DFT results

1. low-density a-InGaZnO₄ (ρ = 5.24 g/cm³), O atom (neighbours Zn at 1.91 Å (which has 4 O), Zn at 1.97 Å (4 O), In at 2.11 Å (6 O)), quenched structure 3, no defects, broadening of 1 eV, energy axis shifted so the ZnO peak matches experiment: r2SCAN with a full core hole (remark: not checked against measurements; a learned potential made the glass) peak cross-section of the O K-edge absorption (1st of 2 peaks) 0.97 Mb, peak cross-section of the O K-edge absorption (2nd of 2 peaks) 0.83 Mb